First-principles data

Task: estimate the PBE result for In3ScO6 (space group R3).
Answer: volume 13.1 Å³ per atom

Task: estimate the Stillinger-Weber (force field) result for ordered ZnSe0.5Te0.5 (space group P3m1).
Answer: volume 25.6 Å³ per atom

Q: What does optB88-vdW give for Nb2W3 (space group I4/mmm)?
A: The volume is 16.8 Å³ per atom.

Q: What does rev-vdW-DF2 give for In2AlSb3 (space group Cm) (Cm order with 44% unlike pairs)?
A: The volume is 34.3 Å³ per atom.